Computed values

InLaRu (C2/m, monoclinic) was studied in DFT (r2SCAN), where its electron occupation of the 5s subshell per indium atom equals 1.1, its E$_{F}$-referenced center of mass of the occupied In 5s partial DOS equals -5.85 eV, its electron occupation of the 5p subshell per indium atom equals 1.9 and its E$_{F}$-referenced center of mass of the occupied In 5p partial DOS equals -2.50 eV. Within DFT (r2SCAN), Ge$_{2}$LaPdRu (I$\bar{4}$m2, tetragonal) is found to have a reflectivity at 450 nm of 39 %, a reflectivity at 550 nm of 44 %, a reflectivity at 633 nm of 53 % and a reflectivity at 650 nm of 54 %. SrTcH9 (P63/mmc) was studied in r2SCAN shifted to the HSE06 gap, where its direct-transition absorption onset at α = 1 × 10⁴ cm⁻¹ equals 4.93 eV, its theoretical E$_{onset}$ − E$_{g}$ equals 0.64 eV, its direct-transition absorption onset at α = 10 × 10⁴ cm⁻¹ equals 5.49 eV, its direct optical absorption coefficient α at λ = 589 nm equals 0.00 per μm and its ideal solar cell efficiency for a 0.5 μm thick absorber with direct absorption only equals 0.0 %. CaMnO$_{2}$ (Pmmn, orthorhombic) was studied in r2SCAN+U, where its net spin moment equals 0.00 Bohr magnetons per atom. B$_{4}$Rh$_{4}$Sm (P4$_{2}$/nmc, tetragonal) was studied in DFT (r2SCAN), where its worst-axis ρ$_{0λ}$ equals 20.7 ×10⁻¹⁶ Ω m². F$_{12}$K$_{5}$Np$_{2}$ (P$\bar{1}$, triclinic) was studied in r2SCAN+U, where its electron occupation of the 2p subshell per fluorine atom equals 5.6 and its E$_{F}$-referenced center of mass of the occupied F 2p partial DOS equals -5.33 eV. RbBaInP2 (C2/m) was studied in r2SCAN+rVV10, where its CBM effective mass equals 0.24 m₀. Within r2SCAN+rVV10, O$_{3}$SnZr (R$\bar{3}$, rhombohedral) is found to have an electron occupation of the 2p subshell per oxygen atom of 4.9 and a barycentre of the filled part of the O 2p band referenced to the valence band edge E$_{v}$ of -3.82 eV. B$_{12}$BaCa (Fm$\bar{3}$m, cubic) was studied in DFT (r2SCAN), where its interband absorption edge equals 2.09 eV, its total solar absorptance of an opaque surface equals 71 %, its luminous transmittance of a 10 nm thick film equals 58 % and its mean imaginary part of the interband dielectric function from 800 to 2500 nm equals 0.02. Within DFT (r2SCAN), Ir$_{5}$WZr$_{6}$ (Immm, orthorhombic) is found to have an interband imaginary permittivity ε″ at 3 eV of 18 and an interband imaginary permittivity ε″ at 5 eV of 13. Within r2SCAN+rVV10, STa$_{2}$Te$_{3}$ (P$\bar{1}$, triclinic) is found to have a density of states at the Fermi level of 0.36 per eV per atom. Within r2SCAN+rVV10, O$_{2}$Rb$_{6}$Se (C2/m, monoclinic) is found to have a nearest-neighbour Rb–O distance of 2.64 Å and a nearest-neighbour Rb–Se distance of 3.39 Å.